Calculated properties

clean (-111)-oriented monoclinic ZrO2 surface, surface Zr atom (bonded to 6 O, and to Cl of the adsorbate; 1.3 Å below the adsorbate-free surface's top heavy atom; one of 3 alike) beside intact adsorbed TiCl4, coverage = 0.75/nm2 by PBEsol ΔSCF on r²SCAN+rVV10 geometries (remark: its lab check passed, but had no case like this; less sure for a transition metal in a compound) => ΔEB(Zr 3d5/2) relative to the substrate line 0.06 eV